formula; system; theory; remark; result
Mo(321) with adsorbed Al(CH₃)₂I; -; detailed balance with unit sticking on optB88-vdW//rev-vdW-DF2; "the same calculation in rev-vdW-DF2 missed its lab check on binding energies; some starts fell apart, so it may be short-lived"; "log10(k_des/s⁻¹) at 200 °C -13.1; log10(k_des/s⁻¹) at 300 °C -7.6; log10(k_des/s⁻¹) at 400 °C -3.7"
reaction NH3* → NH2* + H* on Ru(0001) precovered with 1.9 chd per nm²; 1.59 nm² cell, chd: 1,3-cyclohexadiene; RPBE//rev-vdW-DF2; the clean surface's cell may differ in width; difference in gas-referenced transition-state energy between the covered and clean surfaces (covered − clean) 0.25 eV